When bis(ethylcyclopentadienyl)ruthenium adsorbed on a full inhibitor layer of CF3COOH (bound by CF3COOH + OH* → C2O2F3* + H2O; 3.4 per nm²), less one molecule per cell, on a-SiO2 (4.1 OH/nm²) (surface cell area 1.45 nm², p = 10 Pa) is calculated with transition-state theory on HSE06-D3(BJ)//r2SCAN+rVV10 (remark: not checked against measurements; one patch of a glass that a learned potential made; the slab has a lower form; with estimated vibrations), the log10 of the equilibrium fractional coverage by the intact molecule, ignoring reactions (250 °C) is -7.5.
We ran transition-state theory on r2SCAN+rVV10 on MoCl5 adsorbed on a full inhibitor layer of acetylacetone (enol) (bound by Hacac + NH2* → C5H7O2* + NH3; 3.4 per nm²), less one molecule per cell, on amorphous Si3N4 surface with 4.3 NH2 nm⁻² and 4.3 NH nm⁻² (surface cell area 1.16 nm², p = 10 Pa) (remark: not checked against measurements; one patch of a glass that a learned potential made; the slab has a lower form; with estimated vibrations) and found that its log10 of the equilibrium fractional coverage by the intact molecule, ignoring reactions (400 °C) is -4.0.